Simulation summary

polar orthorhombic (Pca21) HfO2 with Sc on 6.25% of the cation sites, compensating vacancies on 1.56% of the O sites and uncompensated vacancies on 3.12% of the O sites, stress-free, one quasi-random Hf30Sc2O61 cell; HSE06 (remark: not checked against measurements); calculated band gap (counting any defect levels): 2.25 eV
clean (110) surface of tungsten, reaction HfCp(NMe2)3 → Hf(C5H5)(NMe2)2* + NMe2* (HfCp(NMe2)3 = (cyclopentadienyl)tris(dimethylamido)hafnium) at a full inhibitor layer of pyrrole (bound by pyrrole → C4H4N* + ½ H2; 4.7 per nm²), 10 Pa gas pressure, 1.48 nm² cell; transition-state theory on r2SCAN+rVV10 (remark: not checked against measurements; a structure isn't fully relaxed; from a constrained structure, not a true saddle; with estimated vibrations); log10 of the prefactor of the reaction from the adsorbed state in s⁻¹ (250 °C): 8.2; log10 of the rate constant of the reaction from the adsorbed state in s⁻¹ (250 °C): -43.9
gaseous CFBrI⁻, singlet, anion of: bromofluoroiodomethyl radical; ωB97X-D3(BJ); harmonic wavenumber (mode 1 of 6 in ascending order): 102 cm-1; harmonic wavenumber (mode 2 of 6 in ascending order): 194 cm-1; harmonic wavenumber (mode 3 of 6 in ascending order): 271 cm-1; harmonic wavenumber (mode 4 of 6 in ascending order): 459 cm-1; harmonic wavenumber (mode 5 of 6 in ascending order): 518 cm-1; harmonic wavenumber (mode 6 of 6 in ascending order): 978 cm-1
Si₂H₆* → SiH₃SiH₂* + H* on Rh(111) precovered with 4.0 Cl/nm², periodic surface cell of 1.01 square nanometres; r2SCAN+rVV10//rev-vdW-DF2 (remark: the same calculation in rev-vdW-DF2 missed its lab check on clean surfaces' barriers; any barrier to entering the layer is left out; the saddle is mainly another motion than the bond's breaking; the slab's lower magnetic state isn't used; the top lies below the separated reactants or products); energy of the transition state relative to the gas-phase reactant: -0.82 eV
reaction RuOF4(g) + 2 H2O(g) → Ru(s) + 3/2 O2(g) + 4 HF(g); CCSD(T) with measured sublimation enthalpies; reaction enthalpy at 298 K: 1.14 eV
wurtzite-type Al₀.₇₅Sc₀.₂₅N containing Zr at 18.8% of cation sites and charge-balancing cation vacancies at 6.25% of cation sites, σ = 0, single SQS configuration, Al₂₄Sc₁₂Zr₉N₄₈; HSE06 (remark: the same calculation in r2SCAN+rVV10 missed its lab check); electromechanical coupling kt²: 24.1 %
Sc–Zn pair (neutral atoms, isolated), lowest-energy state found, with respect to the isolated atoms; scalar-relativistic CCSD(T) (remark: not checked against measurements); interaction energy (0.2 Å apart): 11555.5 eV; interaction energy (0.25 Å apart): 7032.8 eV; interaction energy (0.3 Å apart): 4529.8 eV; interaction energy (0.35 Å apart): 3082.0 eV; interaction energy (0.4 Å apart): 2196.6 eV; interaction energy (0.45 Å apart): 1600.0 eV
Zn-Zr co-doped wurtzite Al₀.₇₅Sc₀.₂₅N with 8.33% Zn and 8.33% Zr on the cation sites, σ = 0, single SQS configuration, Al₂₈Sc₁₂Zr₄Zn₄N₄₈; r2SCAN (remark: the same calculation in HSE06 missed its lab check); calculated band gap (counting any defect levels): 2.37 eV
free-standing 2H-phase MoS₂ monolayer with one S atom replaced by N₂; HSE06 (remark: the same atoms are lower as another defect; such sites, shapes and spins missed their lab check); net spin moment (charge +1): 1 μB; net spin moment (charge 0): 2 μB; net spin moment (charge -1): 1 μB
AlMe2Cl adsorbed on amorphous HfO2 with 6.7 OH per nm², 0.84 intact molecules per nm²; r2SCAN+rVV10 (remark: one small patch, and a learned potential made the glass); deformation energy of the surface: 0.64 eV; deformation energy of the adsorbate: 0.61 eV; interaction energy of the deformed adsorbate and surface: -3.43 eV; nonlocal dispersion term of the adsorption energy: -0.33 eV
a-In–Ga–Zn–O with cation ratio In:Ga:Zn = 1:2:1, O atom (bonded to 1 Ga and 2 Zn; 2.12 Å from the defect) at an O vacancy (charge +2; the missing O was bonded to 1 In and 2 Ga; nearest metals In at 1.8 Å, Ga at 2.1 Å, Ga at 2.9 Å, Zn at 3.2 Å and Ga at 3.3 Å); LAK on r2SCAN geometries (remark: such values missed their lab check; a learned potential made the glass); quadrupole coupling C_Q of ¹⁷O: -2.22 MHz
gaseous ZnCl(OPh), name: chloro(phenoxo)zinc; PBE0-D3(BJ)//ωB97X-D3(BJ) (remark: not checked against measurements); vertical ionization energy: 8.20 eV; adiabatic ionization energy: 7.92 eV; vertical electron affinity: 0.24 eV; adiabatic electron affinity: 1.24 eV; anion vertical detachment energy: 2.64 eV
reaction Si(OH)₂(CH₃)(OSiH₃) + H₃PO₄ → Si(OH)₂(CH₃)(OP(O)(OH)₂) + SiH₃(OH) in aqueous solution, undissociated solutes at 1 mol L⁻¹ in pure water, no explicit solvent molecules; ωB97M-V/SMD//B3LYP-D4 (remark: checked against only a few measurements); Gibbs energy of reaction at 25 °C: 5.0 kJ/mol; electronic energy of reaction: 1.0 kJ/mol
wurtzite AlN (P63mc), Pt migration by the interstitial mechanism, path: the lowest for long-range travel within one plane, charge 0; r2SCAN (remark: not checked against measurements); lowest principal value of the saddle's elastic dipole less the ground state's orientation average (positive if it expands the crystal): -1.4 eV; middle principal value of the saddle's elastic dipole less the ground state's orientation average (positive if it expands the crystal): 1.9 eV; highest principal value of the saddle's elastic dipole less the ground state's orientation average (positive if it expands the crystal): 10.2 eV
slab model of the tetragonal ZrO₂ (101) surface (P42/nmc, free-standing, 5 cation layers), Miller indices refer to a 3.6 × 3.6 × 5.2 Å cell, 1 O per 45 Å² cell on each surface replaced by 2 F each; LDA on r2SCAN+rVV10 geometries (remark: not checked against measurements); surface energy (mean of both faces, relative to the crystal and free HF and H2O at 0 K): 0.52 J/m2; energy relative to the bulk monoclinic (P21/c) phase and free HF and H2O at 0 K: 201.0 meV per cation; energy of the crystal that it was cut from relative to the bulk monoclinic (P21/c) phase: 54.7 meV per cation; energy change from the bare film (per O replaced by 2 F, taking up HF and giving off H2O, negative if favorable): -2.542 eV; magnitude of the difference between its faces' vacuum levels: 0.00 eV
a-In–Ga–Zn–O with cation ratio In:Ga:Zn = 4:1:1, Ga atom (with a share of the trapped electrons; neighbours O at 1.91, 1.91 and 1.92 Å; nearest metal Zn at 2.44 Å; 2.84 Å from the defect) at interstitial H (charge -1; as a hydroxyl; nearest metals Zn at 2.3 Å, Ga at 2.5 Å, In at 2.5 Å, Zn at 2.7 Å and Ga at 2.8 Å); r2SCAN (remark: not checked against measurements; a learned potential made the glass; it may ionize in a larger cell; metals trap two of the electrons, and in HSE06 such forms are almost never as stable as charge +1; without the cell's charged background, about 0.2 eV higher per unit of positive charge; with the core hole its sign may differ); initial-state Ga 1s binding-energy shift (relative to its element's mean in the defect-free film): -0.13 eV; initial-state Ga 1s binding-energy shift (relative to the same atom without the defect): -0.28 eV
solid Ga(acac)(Me)2, molecular solid, P-1, 2 f.u. per primitive cell, assumed isostructural with the indium analogue; PBE0-D4//rev-vdW-DF2 (remark: the same calculation in rev-vdW-DF2 missed its lab check on differences between like compounds; melting and decomposition are ignored; this method overstates metal-organics' vapor pressures, on average over tenfold); log10 of the vapor pressure in Pa (-50 °C): -1.0; log10 of the vapor pressure in Pa (0 °C): 2.2; log10 of the vapor pressure in Pa (25 °C): 3.4; log10 of the vapor pressure in Pa (50 °C): 4.4; sublimation temperature at a vapor pressure of 1 Torr: 271 K
tetragonal (P42/nmc) ZrO2 with Ge on 12.5% of the cation sites, with the dopants filling adjacent cation planes in turn, normal to the polar phase's a axis, stress-free, Zr28Ge4O64 cell; r2SCAN+rVV10; volume per cation site: 33.32 Å³
bare Si(111), with adatoms and rest atoms (2×2), removal of one surface atom as Si(g), in-plane supercell area: 1.53 nm2; RPBE//r2SCAN+rVV10 (remark: not checked against measurements; an upper bound); removal energy (at the easiest site found, with any ligands taken from the surface): 4.85 eV
SiI2 adsorbed on Si-terminated IrSi(011) (axes b < a < c); detailed balance with unit sticking on r2SCAN+rVV10//rev-vdW-DF2 (remark: the same calculation in rev-vdW-DF2 missed its lab check on binding energies); log10 of the desorption rate constant in s⁻¹ (200 °C): -22.4; log10 of the desorption rate constant in s⁻¹ (300 °C): -15.4; log10 of the desorption rate constant in s⁻¹ (400 °C): -10.6
the reaction Cu(iPr-amd)* → Cu(CH3CH(CH2)NC(CH3)NCH(CH3)CH3)* + H* on Al-terminated θ-CuAl2(001) precovered with 3.8 CH3 per nm², 1.83 nm² cell, iPr-amd: N,N'-diisopropylacetamidinate; harmonic transition-state theory on rev-vdW-DF2 (remark: this method missed its lab check on clean surfaces' barriers; the surface itself rearranges; the layer rearranges into a lower form than its reference; the search may have missed a lower arrangement of the layer; may be too fast, as any rise to the separated fragments isn't counted); log10 of the forward rate constant in s⁻¹ (200 °C): -4.8; log10 of the forward rate constant in s⁻¹ (300 °C): -1.8; log10 of the forward rate constant in s⁻¹ (400 °C): 0.3
the aqueous reaction HF + Si(OH)(SiH3)3 → SiF(SiH3)3 + H2O, undissociated molecules at 1 mol/L in pure water, no explicit solvent; r2SCAN-D4/SMD//B3LYP-D4 (remark: checked against only a few measurements; the continuum hydrates HF too weakly); Gibbs energy of reaction at 25 °C: -32.1 kJ/mol
gaseous Ru(Me-amd)(CO), name: carbonyl(N,N'-dimethylacetamidinato)ruthenium; ωB97M-V//ωB97X-D3(BJ); Ru 4d share of the extra electron's orbital in the relaxed anion: 77 %; Ru 5s share of the extra electron's orbital in the relaxed anion: 21 %; root-mean-square radius of the extra electron's orbital in the relaxed anion: 1.4 Å
clean C54-TiSi₂(001), butanethiol adsorbed, 10 Pa gas pressure, 1.57 nm² cell; transition-state theory on rev-vdW-DF2//r2SCAN+rVV10 (remark: not checked against measurements; the slab has a lower form); log10 of the equilibrium fractional coverage by the intact molecule, ignoring reactions (250 °C): -1.2
4H-SiC(0001), with one H on each top Si atom, after adsorbing 12.2 H per nm², in-plane supercell area: 0.98 nm2; r2SCAN+rVV10 (remark: a rebuilt layer, which a real surface needn't reach; from a provisional projection; on the hexagonally stacked one of this polytype's two terraces); mean ICOHP of the intact back bonds to Si before the modification (lifted surface C bonded to 1 H of the added atoms): -7.02 eV; mean ICOHP of the intact back bonds to Si after the modification (lifted surface C bonded to 1 H of the added atoms): -7.16 eV
Hf(NMe2)4 adsorbed on Ir(111), with a quarter layer of O in fcc hollows (2×2), coverage 0.98 per nm², intact; r2SCAN+rVV10 (remark: not checked against measurements); adsorption energy (negative if bound): -3.80 eV
dissociative ionization of gaseous SiF₂(NH₂) into SiF(NH₂) + F⁺ + 2 e⁻ by electron impact; r2SCAN-D4//ωB97X-D3(BJ) (remark: not checked against measurements); thermochemical threshold energy at 0 K: 22.32 eV
amorphous TiO₂ with 4.1 OH per 100 Å² of surface, reaction O-H* + Ru(dmpd)2 → O-Ru(dmpd)* + Hdmpd (Ru(dmpd)2 = bis(2,4-dimethylpentadienyl)ruthenium), 10 Pa gas pressure, 1.46 nm² cell; transition-state theory on optB88-vdW//r2SCAN+rVV10 (remark: not checked against measurements; one patch of a glass that a learned potential made); Arrhenius activation energy of desorption of the gaseous product (250 °C): 1.82 eV; log10 of the rate constant of desorption of the gaseous product in s⁻¹ (250 °C): 3.5
Al self-diffusion along the Σ5 (001) twist grain boundary in fcc Al; r2SCAN (remark: this method missed its lab check); migration barrier of the Al vacancy (along [310]): 0.20 eV; migration barrier of the Al vacancy (along [-130]): 0.23 eV; migration barrier of the Al self-interstitial (along [310]): 0.25 eV; migration barrier of the Al self-interstitial (along [-130]): 0.25 eV
Al₂O₃/As-terminated GaAs(001), model's only As atom bonded to two Ga and one H in the GaAs in a stack; PBEsol on HSE06 geometries (remark: atoms' shifts narrowly missed their lab check; one small model of the interface); initial-state As 3d binding-energy shift (relative to the mean line inside the GaAs): -0.03 eV
pristine (111) facet of Pt, ordered monolayer of the thiol C12H26S (R-SH → RS* + ½ H2, R = dodecyl), coverage 4.28 molecules nm⁻², 2 per surface cell; r2SCAN+rVV10 on rev-vdW-DF2 geometries (remark: not checked against measurements); reaction energy per molecule (from the uncoated surface and the gas, negative if favourable): -2.67 eV; work function of the uncoated surface: 5.84 eV
interstitial F in amorphous InGaZnO4 (cooled at 270 K/ps), at a site where it rests at charge -1 as a fluoride ion, with F bonded to Zn at 1.99 Å, In at 2.09 Å, Zn at 2.36 Å, Fermi level at the conduction band minimum, against ½F2; HISS (remark: a learned potential made the glass; not checked against measurements; one site in one model); formation energy (charge -1): -3.83 eV